r2SCAN run on gallium zinc oxide (amorphous, 2 Ga per 1 Zn), O atom (bonded to 2 Ga and 1 Zn at 1.85 to 1.98 Å) (the higher in coupling of 2 such), defect-free, quenched sample 3 (remark: such values missed their lab check; a learned potential made the glass) finished: ¹⁷O quadrupolar coupling constant C_Q = 5.68 MHz, asymmetry parameter η of the electric field gradient tensor = 0.60
rev-vdW-DF2//r2SCAN+rVV10 run on HF-dosed m-WO3(001), initially clean, at an uptake of 2.8 HF nm⁻², 1.08 nm² cell finished: ΔV_vac relative to the unmodified surface, referenced to the bulk-like potential in the slab interior = 0.10 eV
PBE0-D4//rev-vdW-DF2 run on gaseous Os2(C5H4Me)2(CO)4 in the saturated vapor over solid Os2(C5H4Me)2(CO)4, molecular crystal, space group P21/c, 2 formula units per primitive cell, hypothetical packing copied from the Ru analogue (remark: the same calculation in rev-vdW-DF2 missed its lab check on differences between like compounds; melting and decomposition are ignored; this method overstates metal-organics' vapor pressures, on average over tenfold) finished: yi at T_sat(1 Torr) = 1
ωB97X-D3(BJ) run on gas-phase ligand exchange MoO2(acac)2 + BH3 → MoH(O)2(acac) + BH2OC(CH3)(CHC(CH3)(O)), acac: acetylacetonate finished: 298 K reaction entropy at 1 bar = 38.4 J/(mol K), ΔZPE_rxn = 12.8 kJ mol⁻¹
PBEsol at r2SCAN's lattice run on ZB gallium arsenide, carbon-tin pair (C_As–Sn_Ga), charge 0, C3v symmetry, local vibrational mode: the 2nd highest of 2, mainly a stretch of Sn-C finished: vibrational wavenumber in the harmonic approximation using a cell with 64 sites and a single k point = 511 cm⁻¹
r2SCAN on HSE06 geometries run on cubic boron nitride, substitutional magnesium impurity at the boron site (Mg_B), charge +1, spin 1, about C3v symmetry, nucleus: N with 4 B at 1.55 to 1.57 Å, 2.37 Å from the atom with the most spin, mean of 3 alike (remark: probably depends on the cell's size) finished: CQ(¹⁴N) = 0.32 MHz, net spin within the atom's Voronoi cell = 0.042 electrons
r2SCAN ΔSCF on r2SCAN+rVV10 geometries run on W(110), with half a layer of O in threefold hollows (2×1), F atom (in F5Mo; bonded to Mo, and to W of the surface; one of 2 alike) of reacted MoF6 (split into F5Mo (on O and W) and F (on W)), coverage 0.88 per nm² (remark: its lab check passed, but had no case like this; other products may be lower) finished: binding energy of the F 1s photoemission line (zero at the Fermi level, calibrated using one measured line) = 684.51 eV
r2SCAN run on cuprite (cuprous oxide), nitrogen-hydrogen pair (N_O–H_i), charge 0, Cs symmetry (remark: the structure may be metastable in r2SCAN) finished: N–H bond length at the defect = 1.047 Å, net spin magnetic moment = 0 μB
ωB97M-V/SMD//B3LYP-D4 with 12 explicit outer waters run on proton dissociation step [Au(C2H3N3)(H2O)3]^3+ <=> [Au(C2H3N3)(OH)(H2O)2]^2+ + H^+ in water, ligand, in any protonation state: 1,2,4-triazole (remark: this method missed its lab check; the method's mean absolute error on like measurements is 1.6 log units) finished: ionisation constant pKa at 25 °C = -2.7, ΔG° of reaction at 25 °C = -15.3 kJ mol⁻¹
harmonic transition-state theory on RPBE//rev-vdW-DF2 run on decomposition of surface-bound Si2H6 to surface-bound SiH3SiH2 and H on Si-terminated CoSi2(111) bearing an EtCp precoverage of 3.4 per nm², 1.49 nm² cell (remark: the layer has a lower arrangement that the search missed; the barrier may be too high, as the path starts above the reactants' lowest state; a lower path may have been missed) finished: log10 of the reactive sticking coefficient at 300 °C, neglecting site blocking by the layer = -31.8
PBEsol on HSE06 geometries run on bixbyite In2O3 (Ia-3), Hf on In's site next to Zn on In's site, charge +1, spin 1/2, on the In site with 6 O at a mean 2.19 Å and the In site with 6 O at a mean 2.19 Å, about C1 symmetry, nucleus: In with 6 O at 2.12 to 2.34 Å, 4.77 Å from the atom with the most spin (remark: a lower, rearranged state exists; the isotropic part lacks core polarization) finished: Fermi contact hyperfine parameter a of ¹¹⁵In = -86.3 MHz, ¹¹⁵In anisotropic HF coupling A_aniso (A∥ = A_iso + 2A_aniso) = 2.26 MHz
HSE06 run on gallium on the arsenic site near the interface of Al2O3 on cation-terminated In0.5Ga0.5As(001), 0.7 Å into the In0.5Ga0.5As from interface 2, the lower cation-terminated (001) face of In0.5Ga0.5As against Al2O3, at a site bonded to 2 Ga + 2 In (remark: one site in one model; the defect moves or rebonds away from this site; this method missed its lab check) finished: isotropic HFCC (69Ga) of the atom with the largest spin population, charge state +1 = 497.7 MHz
LC-ωPBE-D3(BJ)/SMD//B3LYP-D4 run on aqueous-phase oxidation of Ge(SiH3)(OH)2-SiH3 (a model cluster for SiGe) with H2O2 at the Ge-Si bond, 6 further explicit waters, etchant at 1 mol/L, multistep oxidation (remark: this method missed its lab check; no saddle was found, so a constrained structure stands in for it) finished: G(TS3, Ge-Si breaking) − ΣG(isolated reactants) at 25 °C = 75.5 kJ mol⁻¹
PBEsol on HSE06 geometries run on wurtzite gallium nitride (P6_3mc), beryllium-magnesium pair (Be_Ga–Mg_Ga), charge -1, spin 1/2, about C1 symmetry, nucleus: Ga with 4 N at 1.93 to 1.97 Å, 1.97 Å from the atom with the most spin (remark: the isotropic part lacks core polarization) finished: isotropic hf interaction constant a of ⁶⁹Ga = -63.6 MHz, anisotropic part (A∥ − a_iso)/2 of the ⁶⁹Ga hyperfine interaction = 2.12 MHz
TASK on r2SCAN geometries run on Se-doped SiGe (F-43m, 6.25% of Ge sites substituted, 1.5×10²¹ cm⁻³), ordered alloy, periodic array of neutral dopants, at the undoped r2SCAN lattice, no spin-orbit coupling (remark: not checked against measurements; its carriers are neither clearly free nor bound) finished: calculated average in-gap impurity band energy relative to the VBM = 1.11 eV, calculated lowest energy of the dopant-induced band in the gap, referenced to the top of the valence band = 0.54 eV, calculated energy above the VBM of the top of the impurity band in the bandgap = 1.30 eV, electron filling of the in-gap dopant band = 99 %, Se site-projected character of the impurity band (IB) within the bandgap = 14 %, percentage of the dopant-induced band in the gap residing on the atoms next to selenium = 38 %
HSE06 run on interstitial O near the interfaces of HfO2 on an interfacial SiO2 layer on Si(110), 7.1 Å into the Si from interface 1, the upper (110) face of Si against SiO2, bonded to 2 Si at charge 0 (remark: one site in one model) finished: total spin moment in charge state 0 = 0.00 μB, d(O–Si), shortest bond of the O atom, q = 0 = 1.622 Å, partial charge of the oxygen atom from intrinsic atomic orbitals, charge state 0 = -0.92 e
HSE06 run on sapphire (alumina), fluorine-lanthanum pair (F_O–La_Al), charge 0, spin 1/2, about C1 symmetry, nucleus: O with 4 Al at 1.86 to 2.07 Å, 2.03 Å from the atom with the most spin (remark: this charge is never the stable one) finished: a_iso(¹⁷O) = -103 MHz, anisotropic ¹⁷O hyperfine coupling constant b (A∥ = a + 2b) = -7.82 MHz, eQV_zz/h at the ¹⁷O nucleus = 2.67 MHz, ηQ = 0.39, net spin within the atom's Voronoi cell = 0.075 electrons, site-projected net spin of s character (PAW sphere) = 0.011 electrons
r2SCAN run on gallium zinc oxide (amorphous, 5 Ga per 1 Zn), O atom (bonded to 3 Ga at 1.84 to 1.95 Å), defect-free, quenched sample 3 (remark: such values missed their lab check; a learned potential made the glass) finished: ¹⁷O quadrupolar coupling constant C_Q = 6.13 MHz, asymmetry parameter η of the electric field gradient tensor = 0.12
r2SCAN+rVV10 run on phosphosilicate glass with one P to eight Si (modelled as Si32P4O74), reaction P=O + H2 → P(H)-OH of one molecule with one P=O bond, at one 1.45 Å bond picked as typical, with the attacked P bonded to O at 1.45, O at 1.57, O at 1.57 and O at 1.58 Å, and the double bond's O to 1 P, at the transition state (remark: the glass is a bond-switching model) finished: net charge on the attacked P by Bader partitioning = 3.66 e, Bader charge on the O atom of the double bond = -1.40 e, QTAIM charge of the molecule's attacking H atom = -0.42 e, net Bader charge on the transferring H = 0.45 e
DD-PBE0 on HSE06 geometries run on monoclinic HfO2 (P21/c), Lu on Hf's site next to S on O's site, charge 0, spin 1/2, on the O site with 3 Hf at a mean 2.08 Å, about C1 symmetry, nucleus: S with 2 O at 2.35 to 2.57 Å, 3 Hf at 2.44 to 2.76 Å and 1 Lu at 2.89 Å, part of the defect and with the most spin (remark: this charge is never the stable one; the isotropic part lacks core polarization) finished: ³³S Fermi contact hyperfine coupling = 26.4 MHz, ³³S anisotropic hf interaction constant b (A_parallel = a_iso + 2b) = 59.7 MHz
r2SCAN on HSE06 geometries run on rutile tin dioxide, aluminum-aluminum pair (Al_Sn–Al_Sn), charge -1, spin 1/2, about Cs symmetry, nucleus: O with 1 Al at 1.97 Å and 2 Sn at 2.07 to 2.08 Å, 2.79 Å from the atom with the most spin, mean of 2 alike (remark: in a test radical the isotropic part was over 25% off the all-electron value) finished: a_iso(¹⁷O) = -5.84 MHz, anisotropic ¹⁷O hyperfine coupling constant b (A∥ = a + 2b) = -6.17 MHz
ωB97M-V/SMD//B3LYP-D4 run on transition state in the aqueous cleavage of the Ti-O bond of TiF3-OSi(OH)3 (a cluster model of a silicate of Ti) by OH⁻, 3 further explicit waters, etchant at 1 mol/L, hydrolysis; at this point: Ti-O breaks finished: Wiberg bond index (WBI) for the Ti-O bond to the departing group = 0.07, IAO partial charge of the central Ti = 1.46 e, intrinsic atomic orbital (IAO) charge of the departing oxygen = -0.91 e
r2SCAN run on α-quartz GeO2 (P3121), interstitial Au (remark: the spin is unsure; a lower state may be missing) finished: no. of unpaired e⁻ (charge +3) = 0.0, no. of unpaired e⁻ (charge +2) = 1, no. of unpaired e⁻ (charge +1) = 0.0, no. of unpaired e⁻ (charge -1) = 0.0, Au local moment for q = +2 (PAW sphere) = 0.54 μB
PBE0-D3(BJ)/SMD//B3LYP-D4 run on aqueous cleavage of the Si-H bond of SiH(NH2)2-H (a cluster model of hydrogen-rich nitride or polysilazane) by HF, 3 further explicit waters, etchant at 1 mol/L, associative path (remark: this method missed its lab check) finished: ΔG of the product complex vs. separated reactants (25 °C) = -142.4 kJ mol⁻¹